formula & space group & theory & remark & E$_{mix}$ (ref. Be$_2$LaYO$_5$ and Be$_2$LaScO$_5$, both Cc) [meV/atom] \\
\hline
Be$_4$La$_2$O$_{10}$ScY & P1 & LDA & doubtful: it includes the strain energy of another functional's geometry & 8.798 \\